Computed values

We ran r2SCAN on Ce1 Li8 O6 (R3̄) and found that its 1D u_rms(Li) at 0 K is 0.084 Å, its 1D u_rms(Ce) at 0 K is 0.031 Å and its 1D u_rms(O) at 0 K is 0.060 Å. When free carriers (electrons) in Ba1 Ca1 O7 Ta2 (Immm) is calculated with r2SCAN+SOC, the maximum PF/τ at 300 K is 7.4 ×10¹⁰ W/(m K² s), the maximum PF/τ at 600 K is 20 ×10¹⁰ W/(m K² s) and the maximum PF/τ at 900 K is 31 ×10¹⁰ W/(m K² s). We ran r2SCAN on Li2Ag2TiS4 (I-42m) (at 300 K) and found that its phonon thermal conductivity in the a direction inside one 100 nm grain is 1.1 W/m·K, its b-axis lattice thermal conductivity of a single 100 nm grain is 1.1 W/m·K and its intragrain lattice thermal conductivity along c for a grain size of 100 nm is 0.57 W/m·K. When MgHfPd2Bi2 (I-42d) is calculated with HSE06+SOC, the undoped thermopower at 300 K with ∇T along a is 43 uV/K, the undoped thermopower at 600 K with ∇T along a is 36 uV/K, the undoped thermopower at 900 K with ∇T along a is 18 uV/K, the intrinsic c-axis thermopower at 300 K is 4 uV/K, the intrinsic c-axis thermopower at 600 K is 28 uV/K and the intrinsic c-axis thermopower at 900 K is 36 uV/K.